According to r²SCAN+rVV10, HNMe2 adsorbed on a free monolayer of MoS2 (coverage 0.72 per nm², intact) has a min. nonbonded d(N···S), N in adsorbate, S in surface of 3.15 angstrom.